1. monoclinic hafnia, Cd$_{\mathrm{Hf}}$, charge -1, spin 1/2, about C1 symmetry, nucleus: Hf with 7 O at 2.04 to 2.25 Å, 2.13 Å from the atom with the most spin: r2SCAN on HSE06 geometries (remark: this charge is never the stable one; the isotropic part lacks core polarization) ¹⁷⁷Hf Fermi contact hyperfine interaction -17.5 MHz, axial part (A∥ − A$_{iso}$)/2 of the ¹⁷⁷Hf hyperfine tensor -0.69 MHz